First-principles data

MACE-MPA-0 (machine-learned potential) run on ZrMnSb in P4/nmm (remark: doubtful: it relaxed to a cell whose proportions differ from the given one's by over 8%) finished: bulk modulus B = 98 GPa
MACE-MPA-0 (machine-learned potential) run on Hg2Zn3S2Te3 in R3m, under uniaxial strain of +3% in the [1-100] direction finished: V/N = 29.0 Å^3/atom
GGA-PBEsol run on Ag3Sb2 in Ibam finished: electronic DOS in a window of about ±0.2 eV centered on the Fermi energy = 0.424 states/eV per atom
GGA-PBEsol run on WGa in I41/amd finished: calculated energy band gap = 0.00 eV
GGA-PBEsol run on AuAlSnSe4 in I-4 finished: heat of formation = -0.40 eV/atom
HISS run on Fe8Co4PbGe3 in P-43m (remark: doubtful) finished: V/N = 13.7 Å^3/atom
GGA-PBEsol run on In6AlP5Sb2 in R3m, under biaxial strain of +2.4% in the (0001) plane finished: energy relative to the unstrained structure = 11.03 meV per atom, average in-plane stress (σ_xx + σ_yy)/2 (tensile > 0) = 2.640 GPa
GGA-PBEsol run on Y4SeS4 in C2/m finished: heat of formation = -2.09 eV/atom
r2SCAN+rVV10 run on CrRu2MoN4 in P3m1 finished: electronic DOS in a window of about ±0.2 eV centered on the Fermi energy = 0.682 states/eV per atom
MEAM (force field) run on CrMn3Ni2 in Amm2, under biaxial strain of +0.8% in the (001) plane finished: energy relative to the unstrained structure = 1.014 meV per atom, average in-plane stress (σ_xx + σ_yy)/2 (tensile > 0) = 1.681 GPa
GGA-PBEsol run on PdGeS in Pca2_1, under biaxial strain of -0.75% in the (010) plane finished: 50th-percentile optical transition energy = 2.283 eV, energy relative to the unstrained structure = 1.758 meV per atom, average in-plane stress (σ_xx + σ_yy)/2 (tensile > 0) = -2.138 GPa
PET-OMat-S+D3(BJ) (machine-learned potential) run on Bi2S2Se in R-3m finished: bulk modulus B = 38 GPa